saddle point of the gas-phase HCl + c-(OSiH2OSiH2OSiH2) → HOSiH2OSiH2OSiH2Cl reaction, singlet path; second reactant: a molecular model of a siloxane ring of three Si; surface modeled: silica; ωB97X-D3(BJ); magnitude of the imaginary frequency: 137 cm-1; total Hirshfeld charge on the first reactant's atoms: -0.16 e
transition state of the gas-phase oxidative addition Ir(Me-amd)(CO)2 + NH3 → IrH(Me-amd)(NH2)(CO)2, singlet path; Me-amd: N,N'-dimethylacetamidinate; ωB97X-D3(BJ); magnitude of the imaginary frequency: 1361 cm-1; total Hirshfeld charge on the first reactant's atoms: 0.03 e
the transition state of the gas-phase reaction HfCpCl3 + SiH(OSiH3)3 → HfHCl3 + Si(OSiH3)3(cyclo[CHCHCHCHCH]), singlet path; second reactant: a molecular model of a hydride; surface modeled: silica; ωB97X-D3(BJ) (remark: another of the model's groups binds in the highest saddle, which may lie too low); magnitude of the imaginary frequency: 96 cm-1; Hf-O distance (additional bond between the two reactants): 2.28 Å; Hf-O Mayer bond order (additional bond between the two reactants): 0.32; Hf-Si distance (additional bond between the two reactants): 2.95 Å; Hf-Si Mayer bond order (additional bond between the two reactants): 0.19; C-Si distance (additional bond between the two reactants): 2.73 Å
TS for gas-phase protolytic ligand exchange between MoCl4 and CH3CH(CH3)OH forming Mo(CH3CH(CH3)O)Cl3 with release of HCl, on the triplet potential energy surface; ωB97X-D3(BJ); magnitude of the imaginary frequency: 805 cm-1; total Hirshfeld charge on the first reactant's atoms: -0.11 e; net spin population on the first reactant's atoms: 1.95
transition state for formation of Ga(SiH3)(CH3)2 and CH4 from Ga(CH3)3 and SiH4 by homogeneous vapor-phase silylation, on the S = 0 spin surface; ωB97X-D3(BJ); magnitude of the imaginary frequency: 1395 cm-1; Ga-H distance (additional bond between the two reactants): 1.67 Å; Ga-H Mayer bond order (additional bond between the two reactants): 0.28; total Hirshfeld charge on the first reactant's atoms: 0.03 e
transition state of the gas-phase ligand exchange Pt(MeCp)(CH3)3 + Al(CH3)3 → Pt(CH3)4 + Al(MeCp)(CH3)2, reaction step 1 of 2 on the singlet potential energy surface; ωB97X-D3(BJ); magnitude of the imaginary frequency: 111 cm-1; total Hirshfeld charge on the first reactant's atoms: 0.24 e
the transition state of the gas-phase ligand exchange WOCl4 + Al(CH3)3 → WO(CH3)Cl3 + Al(CH3)2Cl, singlet path, step 2 of 2; ωB97X-D3(BJ); magnitude of the imaginary frequency: 76 cm-1; total Hirshfeld charge on the first reactant's atoms: -0.06 e
transition state for the gas-phase ligand-exchange reaction NbF5 + BCl3 → NbClF4 + BCl2F, on the S = 0 spin surface; ωB97X-D3(BJ); magnitude of the imaginary frequency: 225 cm-1; total Hirshfeld charge on the first reactant's atoms: -0.04 e
abstraction transition state of MoF5(g) + H(g) → MoF4(g) + HF(g), on the triplet potential energy surface; ωB97X-D3(BJ); magnitude of the imaginary frequency: 710 cm-1; Mo-H distance (additional bond between the two reactants): 2.03 Å; Mo-H Mayer bond order (additional bond between the two reactants): 0.42; total Hirshfeld charge on the first reactant's atoms: -0.11 e; net spin population on the first reactant's atoms: 1.46
transition state for the gas-phase protolysis reaction MoCl4 + CH3OH → Mo(CH3O)Cl3 + HCl, on the triplet potential energy surface; ωB97X-D3(BJ); magnitude of the imaginary frequency: 802 cm-1; total Hirshfeld charge on the first reactant's atoms: -0.09 e; net spin population on the first reactant's atoms: 1.95
transition state of the gas-phase ligand exchange Ir(MeCp)(cod) + AlH3 → IrH(cod) + AlH2(MeCp), singlet path, step 1 of 2; cod: 1,5-cyclooctadiene; ωB97X-D3(BJ); magnitude of the imaginary frequency: 332 cm-1; Ir-Al distance (additional bond between the two reactants): 2.99 Å; Ir-Al Mayer bond order (additional bond between the two reactants): 0.19; total Hirshfeld charge on the first reactant's atoms: 0.25 e
the transition state of the gas-phase protolysis MoF6 + (CH3)3CNH2 → Mo((CH3)3CNH)F5 + HF, singlet path; ωB97X-D3(BJ); magnitude of the imaginary frequency: 257 cm-1; total Hirshfeld charge on the first reactant's atoms: -0.14 e
transition state of the gas-phase protolysis WH2Cp2 + HI → WH2CpI + CpH, on the S = 0 spin surface; ωB97X-D3(BJ); magnitude of the imaginary frequency: 336 cm-1; W-H distance (additional bond between the two reactants): 2.35 Å; W-H Mayer bond order (additional bond between the two reactants): 0.14; total Hirshfeld charge on the first reactant's atoms: 0.57 e
transition state for formation of Hf(SiH3)F3 and HF from HfF4 and SiH4 by homogeneous vapor-phase silylation, on the S = 0 spin surface; ωB97X-D3(BJ); magnitude of the imaginary frequency: 410 cm-1; total Hirshfeld charge on the first reactant's atoms: -0.05 e
transition state of the gas-phase abstraction Ru(C2H5)Cp(CO)2 + H → Ru(C2H4)Cp(CO)2 + H2, reaction path with spin multiplicity 2; ωB97X-D3(BJ); magnitude of the imaginary frequency: 1440 cm-1; total Hirshfeld charge on the first reactant's atoms: 0.06 e; net spin population on the first reactant's atoms: 0.55
transition state of the gas-phase protolysis Ir(acac)(cod) + N2H4 → Ir(NH2NH)(cod) + Hacac, singlet path; Hacac: acetylacetone (enol), acac: acetylacetonate, cod: 1,5-cyclooctadiene; ωB97X-D3(BJ); magnitude of the imaginary frequency: 130 cm-1; Ir-H distance (additional bond between the two reactants): 2.16 Å; Ir-H Mayer bond order (additional bond between the two reactants): 0.19; total Hirshfeld charge on the first reactant's atoms: 0.06 e
transition state for the gas-phase ligand-exchange reaction NbCl5 + AlH(CH3)2 → NbHCl4 + Al(CH3)2Cl, reaction step 2 of 2 on the singlet potential energy surface; ωB97X-D3(BJ); magnitude of the imaginary frequency: 104 cm-1; Nb-Al distance (additional bond between the two reactants): 3.18 Å; Nb-Al Mayer bond order (additional bond between the two reactants): 0.15; Cl-Al distance (additional bond between the two reactants): 2.81 Å; Cl-Al Mayer bond order (additional bond between the two reactants): 0.19; total Hirshfeld charge on the first reactant's atoms: 0.01 e
the transition state of the gas-phase reaction Al(CH3)3 + Si(NH2)4 → Al(CH3)2(NH2) + Si(CH3)(NH2)3, singlet path; second reactant: a molecular model of an amino group; surface modeled: silicon nitride; ωB97X-D3(BJ); magnitude of the imaginary frequency: 200 cm-1; Al-Si distance (additional bond between the two reactants): 2.83 Å; Al-Si Mayer bond order (additional bond between the two reactants): 0.13; total Hirshfeld charge on the first reactant's atoms: -0.10 e
the transition state of the gas-phase ligand exchange Al(C2H5)3 + Si2H6 → AlH(C2H5)2 + CH3CH2SiH2SiH3, singlet path; ωB97X-D3(BJ); magnitude of the imaginary frequency: 317 cm-1; Al-Si distance (additional bond between the two reactants): 2.59 Å; Al-Si Mayer bond order (additional bond between the two reactants): 0.28; total Hirshfeld charge on the first reactant's atoms: 0.06 e
transition state of the gas-phase abstraction MoH2Cp2 + NH2 → MoHCp2 + NH3, reaction path with spin multiplicity 2; ωB97X-D3(BJ); magnitude of the imaginary frequency: 142 cm-1; total Hirshfeld charge on the first reactant's atoms: 0.05 e; net spin population on the first reactant's atoms: 0.15
transition state of the gas-phase oxygen transfer MoO3 + CO → MoO2 + CO2, on the S = 0 spin surface; ωB97X-D3(BJ); magnitude of the imaginary frequency: 440 cm-1; Mo-C distance (additional bond between the two reactants): 2.08 Å; Mo-C Mayer bond order (additional bond between the two reactants): 0.69; total Hirshfeld charge on the first reactant's atoms: -0.01 e
the transition state of the gas-phase protolysis SiCl4 + HI → SiCl3I + HCl, singlet path; ωB97X-D3(BJ); magnitude of the imaginary frequency: 434 cm-1; total Hirshfeld charge on the first reactant's atoms: 0.02 e
the transition state of the gas-phase reaction Si(OCH3)3(CH2CH2CH3) + cyclo[OSiH2OSiH2OSiH2OSiH2] → Si(OCH3)2(CH2CH2CH3)(OSiH2OSiH2OSiH2OSiH2OCH3), singlet path; second reactant: a molecular model of a siloxane ring of four Si; surface modeled: silica; ωB97X-D3(BJ); magnitude of the imaginary frequency: 58 cm-1; total Hirshfeld charge on the first reactant's atoms: 0.10 e
the transition state of the gas-phase silylation SiH3I + SiH4 → Si2H6 + HI, singlet path; ωB97X-D3(BJ); magnitude of the imaginary frequency: 801 cm-1; Si-H distance (additional bond between the two reactants): 1.67 Å; Si-H Mayer bond order (additional bond between the two reactants): 0.35; I-Si distance (additional bond between the two reactants): 3.78 Å; I-Si Mayer bond order (additional bond between the two reactants): 0.12; total Hirshfeld charge on the first reactant's atoms: -0.21 e